First-principles data

tetragonal NbVPt2 intermetallic in P4/mmm
functional: r2SCAN
permittivity at 633 nm (ε1): -5.0
permittivity at 633 nm (ε2): 36

rhombohedral Ca2Cu5Au12 intermetallic in R-3m
functional: r2SCAN
permittivity at 633 nm (ε1): -10
permittivity at 633 nm (ε2): 8.4